We ran hybrid DFT (HSE06) on wurtzite AlN with Be on 16.7% of the cation sites and Ti on 16.7% of the cation sites (stress-free, one quasi-random Al32Be8Ti8N48 cell, single domain) (remark: not checked against measurements) and found that its elastic constant C11 is 352 GPa, its elastic constant C12 is 140 GPa, its elastic constant C13 is 125 GPa, its elastic constant C33 is 264 GPa and its elastic constant C44 is 114 GPa.